RuO₃* → RuO₂* + O* on Ru(0001) precovered with 5.9 I/nm², periodic surface cell of 1.02 square nanometres / harmonic transition-state theory on r2SCAN+rVV10//rev-vdW-DF2 (remark: the same calculation in rev-vdW-DF2 missed its lab check on clean surfaces' barriers; the saddle has no imaginary mode on a rigid slab) / log10 of the forward rate constant in s⁻¹ (200 °C): 12.5 / log10 of the forward rate constant in s⁻¹ (300 °C): 12.5 / log10 of the forward rate constant in s⁻¹ (400 °C): 12.5 / log10 of the backward rate constant in s⁻¹ (300 °C, per site at unit coverages): 1.1
the reaction CHCHCC* → C2H2* + C2* on Mo(111) / harmonic transition-state theory on optB88-vdW//rev-vdW-DF2 (remark: the same calculation in rev-vdW-DF2 missed its lab check on barriers) / log10 of the forward rate constant in s⁻¹ (200 °C): 7.4 / log10 of the forward rate constant in s⁻¹ (300 °C): 8.4 / log10 of the forward rate constant in s⁻¹ (400 °C): 9.1 / log10 of the backward rate constant in s⁻¹ (300 °C, per site at unit coverages): 2.6